Calculated properties

| Crystal | Symmetry | Theory | Result |
|---|---|---|---|
| Al2PuCmO6 | Cm | r2SCAN+U | electrons per atom (filled shells, Cm 6d) 1.1; band centre from the valence band top (filled shells, Cm 6d) -5.10 eV; electrons per atom (filled shells, Cm 5f) 7.1; band centre from the valence band top (filled shells, Cm 5f) -2.84 eV; electrons per atom (filled shells, O 2p) 5.0; band centre from the valence band top (filled shells, O 2p) -4.69 eV |
| lanthanum gallate (LaGaO3) | I4/mcm | r2SCAN | electrons per atom (filled shells, La 5d) 1.1; band centre from the valence band top (filled shells, La 5d) -2.32 eV; electrons per atom (filled shells, La 4f) 0.2; band centre from the valence band top (filled shells, La 4f) -1.51 eV; electrons per atom (filled shells, Ga 4s) 0.5; band centre from the valence band top (filled shells, Ga 4s) -5.90 eV |